Computed values

polar o-Hf₀.₅Zr₀.₅O₂ co-doped on the cation sublattice with Ca (6.25%) and W (6.25%), zero stress, single Hf₁₄Zr₁₄Ca₂W₂O₆₄ SQS, single domain, axis 1 ∥ long axis, axis 3 ∥ P (fluorite reference) by DFT (LDA) (remark: not checked against measurements) → elastic stiffness constant C11 383 GPa, elastic stiffness constant C22 383 GPa, elastic stiffness constant C33 366 GPa, elastic stiffness constant C23 131 GPa, elastic stiffness constant C13 125 GPa, elastic stiffness constant C12 156 GPa
HfO₂:Ce (Pca2₁, Ce on 6.25% of cation sites), biaxially strained (+3%) (001) film, one Hf₃₀Ce₂O₆₄ special quasi-random supercell, monodomain state, direction 1 the long axis and direction 3 the polar axis, with P measured from fluorite by DFT-PBEsol (remark: not checked against measurements) → elastic stiffness constant C11 139 GPa, elastic stiffness constant C22 334 GPa, elastic stiffness constant C33 322 GPa, elastic stiffness constant C23 97 GPa, elastic stiffness constant C13 40 GPa, elastic stiffness constant C12 27 GPa